FeSi-type CoSi, r2SCAN structure by LAK -> ρ₀λ product (constant mean free path approximation) 130 ×10⁻¹⁶ Ω m²
Rh, r2SCAN structure by LAK -> ρ₀λ product (constant mean free path approximation) 3.20 ×10⁻¹⁶ Ω m²
BaIrP [P213], r2SCAN structure by r²SCAN -> ρ₀λ product (constant mean free path approximation) 38.0 ×10⁻¹⁶ Ω m²
Sn$_2$Nb [#70], r2SCAN structure, axes a < b < c by LAK -> ρλ along the a axis at constant λ 21.4 ×10⁻¹⁶ Ω m², (ρ₀λ)_b, constant mean free path 16.4 ×10⁻¹⁶ Ω m², (ρ₀λ)_c, constant mean free path 27.4 ×10⁻¹⁶ Ω m², product of bulk resistivity and electron mean free path ρ$_{0λ}$ (constant λ, conductivity averaged over directions) 20.8 ×10⁻¹⁶ Ω m²
D019 YAl$_3$ [#194] by TASK (remark: not checked against measurements) -> ρλ along the a axis at constant λ 25.6 ×10⁻¹⁶ Ω m², (ρ₀λ)_c, constant mean free path 10.9 ×10⁻¹⁶ Ω m², ρλ averaged over directions at constant λ 17.7 ×10⁻¹⁶ Ω m²
PbMg$_2$ [#62], r2SCAN structure, axes b < a < c by HSE06 -> ρλ along the a axis at constant λ 27.7 ×10⁻¹⁶ Ω m², (ρ₀λ)_b, constant mean free path 23.9 ×10⁻¹⁶ Ω m², (ρ₀λ)_c, constant mean free path 35.2 ×10⁻¹⁶ Ω m², product of bulk resistivity and electron mean free path ρ$_{0λ}$ (constant λ, conductivity averaged over directions) 28.2 ×10⁻¹⁶ Ω m²
Bi$_2$CuZr$_6$ [#189], r2SCAN structure by r²SCAN -> ρλ along the a axis at constant λ 48.4 ×10⁻¹⁶ Ω m², (ρ₀λ)_c, constant mean free path 8.85 ×10⁻¹⁶ Ω m², product of bulk resistivity and electron mean free path ρ$_{0λ}$ (constant λ, conductivity averaged over directions) 19.4 ×10⁻¹⁶ Ω m²
Au$_4$Ca$_3$ [#148], r2SCAN structure by LAK -> ρλ along the a axis at constant λ 23.9 ×10⁻¹⁶ Ω m², (ρ₀λ)_c, constant mean free path 20.4 ×10⁻¹⁶ Ω m², product of bulk resistivity and electron mean free path ρ$_{0λ}$ (constant λ, conductivity averaged over directions) 22.6 ×10⁻¹⁶ Ω m²
alpha-ThSi2-type LaSi$_2$ [#141] by r²SCAN (remark: not checked against measurements) -> ρλ along the a axis at constant λ 13.9 ×10⁻¹⁶ Ω m², (ρ₀λ)_c, constant mean free path 15.2 ×10⁻¹⁶ Ω m², ρλ averaged over directions at constant λ 14.3 ×10⁻¹⁶ Ω m²
Cs2Cu5Se4 [Cmcm], r2SCAN structure, axes a < c < b by LAK -> ρλ along the a axis at constant λ 19.6 ×10⁻¹⁶ Ω m², (ρ₀λ)_b, constant mean free path 667 ×10⁻¹⁶ Ω m², (ρ₀λ)_c, constant mean free path 170 ×10⁻¹⁶ Ω m², product of bulk resistivity and electron mean free path ρ$_{0λ}$ (constant λ, conductivity averaged over directions) 51.3 ×10⁻¹⁶ Ω m²
rock-salt NbC [#225] by r2SCAN with spin–orbit coupling (remark: not checked against measurements) -> ρ₀λ product (constant mean free path approximation) 7.15 ×10⁻¹⁶ Ω m²
RhLi$_4$H$_5$ [#139], r2SCAN structure by PBEsol -> ρλ along the a axis at constant λ 19.5 ×10⁻¹⁶ Ω m², (ρ₀λ)_c, constant mean free path 15.9 ×10⁻¹⁶ Ω m², product of bulk resistivity and electron mean free path ρ$_{0λ}$ (constant λ, conductivity averaged over directions) 18.1 ×10⁻¹⁶ Ω m²